DFT (r2SCAN) predicts that InAlP2:Sn (P-4m2, [Sn] = 6.8×10²⁰ cm⁻³, 6.25% of Al sites) (ordered alloy phase, periodic dopants in the neutral charge state, undoped r2SCAN lattice vectors, spin-orbit effects omitted) (remark: not checked against measurements; its carriers are neither clearly free nor bound) has a calculated mean energy of the majority-spin impurity band in the gap (above the valence band edge) of 1.79 eV, a calculated bottom of the majority-spin impurity band in the gap (above the valence band edge) of 1.62 eV, a calculated top of the majority-spin impurity band in the gap (above the valence band edge) of 1.88 eV, a filling of the majority-spin impurity band in the gap of 95 %, a share on Sn of the majority-spin impurity band in the gap of 29 % and a share on Sn's neighbors of the majority-spin impurity band in the gap of 45 %.

DFT (r2SCAN) predicts that SiC (polytype 3C, space group F-43m, dopant Tl, Si-site dopant occupancy 3.12%, concentration 1.5×10²¹ cm⁻³) (neutral dopants on a regular lattice, r2SCAN cell of the dopant-free crystal, SOC off) (remark: not checked against measurements; its carriers are neither clearly free nor bound; the valence band edge is ill-defined) has a calculated mean energy of the majority-spin impurity band in the gap (above the valence band edge) of 0.09 eV, a calculated bottom of the majority-spin impurity band in the gap (above the valence band edge) of -0.04 eV, a calculated top of the majority-spin impurity band in the gap (above the valence band edge) of 0.20 eV, a filling of the majority-spin impurity band in the gap of 98 %, a share on Tl of the majority-spin impurity band in the gap of 12 % and a share on Tl's neighbors of the majority-spin impurity band in the gap of 29 %.

HSE06 on r2SCAN geometries predicts that rhombohedral InGaZnO4 (R3m) with Pb substituting for 11.1% of the In (1.4×10²¹ dopants per cm³) (non-SOC calculation, crystal with distinct Ga and Zn layers, ordered array of charge-neutral dopants, undoped lattice constants from r2SCAN) (remark: not checked against measurements) has a calculated mean energy of the majority-spin impurity band in the gap (above the valence band edge) of 1.97 eV, a calculated bottom of the majority-spin impurity band in the gap (above the valence band edge) of 1.64 eV, a calculated top of the majority-spin impurity band in the gap (above the valence band edge) of 2.04 eV, a filling of the majority-spin impurity band in the gap of 100 %, a share on Pb of the majority-spin impurity band in the gap of 37 % and a share on Pb's neighbors of the majority-spin impurity band in the gap of 50 %.

HSE06 on r2SCAN geometries predicts that Ti_Zn-doped Zn2SnO4 (P4122) at 12.5% site fraction, 3.1×10²¹ Ti/cm³ (r2SCAN cell dimensions of the dopant-free crystal, periodic neutral dopants on 6-coordinate sites with O ligands, spin-orbit effects excluded) (remark: not checked against measurements; the valence band edge is ill-defined) has a calculated mean energy of the majority-spin impurity band in the gap (above the valence band edge) of 2.41 eV, a calculated bottom of the majority-spin impurity band in the gap (above the valence band edge) of 2.25 eV, a calculated top of the majority-spin impurity band in the gap (above the valence band edge) of 2.51 eV, a filling of the majority-spin impurity band in the gap of 100 %, a share on Ti of the majority-spin impurity band in the gap of 86 % and a share on Ti's neighbors of the majority-spin impurity band in the gap of 7 %.

TASK on r2SCAN geometries gives InAlP2:Sn (P-4m2, [Sn] = 3.4×10²⁰ cm⁻³, 3.12% of Al sites) (ordered alloy phase, periodic dopants in the neutral charge state, undoped r2SCAN lattice vectors, spin-orbit effects omitted) (remark: not checked against measurements) a calculated mean energy of the majority-spin impurity band in the gap (above the valence band edge) of 2.13 eV, a calculated bottom of the majority-spin impurity band in the gap (above the valence band edge) of 1.95 eV, a calculated top of the majority-spin impurity band in the gap (above the valence band edge) of 2.19 eV, a filling of the majority-spin impurity band in the gap of 98 %, a share on Sn of the majority-spin impurity band in the gap of 30 % and a share on Sn's neighbors of the majority-spin impurity band in the gap of 50 %.

DFT (r2SCAN) predicts that AlSb (F-43m) with Ge replacing 3.12% of the Al atoms (5.4×10²⁰ cm⁻³) (neutral dopant repeated periodically, cell clamped at the dopant-free r2SCAN+rVV10 lattice, SO coupling ignored) (remark: not checked against measurements) has a calculated mean energy of the majority-spin impurity band in the gap (above the valence band edge) of 1.13 eV, a calculated bottom of the majority-spin impurity band in the gap (above the valence band edge) of 0.75 eV, a calculated top of the majority-spin impurity band in the gap (above the valence band edge) of 1.24 eV, a filling of the majority-spin impurity band in the gap of 63 %, a share on Ge of the majority-spin impurity band in the gap of 20 % and a share on Ge's neighbors of the majority-spin impurity band in the gap of 49 %.

HSE06 on r2SCAN geometries predicts that W-substituted α-Ga2O3 (R-3c) ([W] = 2.6×10²¹ cm⁻³, 6.25% of Ga sites) (neutral dopants on a regular lattice, r2SCAN cell of the dopant-free crystal, SOC off) (remark: not checked against measurements) has a calculated mean energy of the majority-spin impurity band in the gap (above the valence band edge) of 3.72 eV, a calculated bottom of the majority-spin impurity band in the gap (above the valence band edge) of 3.65 eV, a calculated top of the majority-spin impurity band in the gap (above the valence band edge) of 3.85 eV, a filling of the majority-spin impurity band in the gap of 100 %, a share on W of the majority-spin impurity band in the gap of 78 % and a share on W's neighbors of the majority-spin impurity band in the gap of 13 %.